Calculated properties

In experiments on Fe3O4 (Fd-3m), the ordered moment is 3.82 μB (for Fe, A site, polarized neutron diffraction). Calculations on magnetite (Fe3O4) with LDA+SOC yield a density of states within about 0.4 eV of the Fermi level of 1.181 states/eV per atom, a largest spin moment on one atom of 3.179 μB and a largest orbital moment on one atom, in size of 0.107 μB.
Calculations on substitutional platinum on the vanadium site (Pt_V) in A15 IrV3 (Pm-3n, #223) (on 1 of 24 sublattice sites) with HSE yield a density of states within about 0.4 eV of the Fermi level of 0.493 states/eV per atom.
Calculations on Ag substituting for Au in Rh3AuZn4 (Pmmm) (1 in 4) with GGA-PBEsol yield a substitution energy of 0.3 eV.
With r²SCAN, we obtain for orthorhombic titanium ruthenium silicide TiRuSi(010) surface (Pnma, #62) (film 7.9 angstroms in thickness) a mean distance to the nearest neighbour of 2.448 Å, a distance between the film's outermost nuclei of 6.303 Å and a shortest distance between two atoms of 2.363 Å.
With HSEsol, we obtain for substitutional scandium on the titanium site (Sc_Ti) in L12 Rh3Ti (on 1 of 8 sublattice sites) a density of states within about 0.4 eV of the Fermi level of 0.595 states/eV per atom.
Calculations on monoclinic PoI4 (C2/c, #15) with r²SCAN+D3(BJ) yield a lattice constant a of 13.70 Å, a lattice constant b of 8.578 Å and a lattice constant c of 7.425 Å.
With MACE-MPA-0 (machine-learned potential), we obtain for monoclinic ZrBaAs2O8 (C2/m, #12) a volume of 17 Å³/atom.
With GGA-PBEsol, we obtain for Mg4Zr4Pd7Pt (Cm) a density of states within about 0.4 eV of the Fermi level of 0.613 states/eV per atom and an energy of mixing from MgZrPd2 and MgZrPt2 in the P63/mmc structure of -5.950 meV/atom.